First-principles data

When the reaction PH3(g) + Cl* → PH2* + HCl(g) (exchange with a surface group; the two bonds swap partners) at a surface Si atom on chlorine-covered silicon (001) 2×1 surface (surface cell area 2.36 nm²) is calculated with ωB97M-V//r2SCAN+rVV10 (remark: not checked against measurements), the activation barrier from the adsorbed state is 1.14 eV, the energy of the transition state above the separated reactants is 0.99 eV and the ΔE‡_rev (referenced to an intermediate) is 0.11 eV. When the etch step (*O)3SnF + H2O(g) → (*O)2SnF(OH)···*OH (H2O adding across the Sn-O back bond; Sn in place of the reacting Si atom) on low-cristobalite SiO<sub>2</sub>(101) carrying 4.9 single silanol (≡Si–OH) sites per nm² (1.63 nm² supercell) is calculated with HSE06-D3(BJ)//r2SCAN+rVV10 with a CCSD(T) cluster correction (remark: r2SCAN+rVV10 missed its lab check on barriers), the energy barrier from the adsorbed reactants to the transition state is 0.81 eV, the ΔE<sub>TS</sub> vs. isolated reactants is -0.06 eV and the ΔE‡_rev is 0.48 eV.